{"compound": "Y2Pd2Zn15", "space_group": "R-3m", "method": "DFT-r2SCAN", "volume-normalised absorption cross-section of a small spherical particle in water over 400–700 nm [μm²/μm³]": 17, "volume-normalised absorption cross-section of a small spherical particle in water over 700–1350 nm [μm²/μm³]": 3.6}
{"compound": "Hf4GaSnC2", "space_group": "P-6m2, hexagonal", "method": "DFT-r2SCAN", "remark": "metallic, and in good metals electrons carry most of the heat", "K/G": 1.42, "longitudinal sound velocity vL [km/s]": 5.04, "transverse acoustic velocity [km/s]": 3.04, "mean sound velocity vm [km/s]": 3.36, "Debye temp. [K]": 391, "lower limit of lattice thermal conductivity [W/(m·K)]": 0.95}